First-principles data

When C10H10F6N2O4 (P21/c) is calculated with r2SCAN+rVV10 shifted to the HSE06 gap, the refractive index at 24° from [001] at a wavelength of 589 nm is 1.51, the refractive index along the b axis at 589 nm is 1.63 and the 589 nm refractive index along an indicatrix axis inclined at 13° to a is 1.63.

When Ca3Mn2WO9 (P21/c) is calculated with r2SCAN+U shifted to the HSE06 gap, the refractive index along the b axis at 589 nm is 2.29, the 589 nm refractive index along an indicatrix axis inclined at 5° to a is 2.80 and the refractive index at 589 nm nearly normal to the ab plane is 3.08.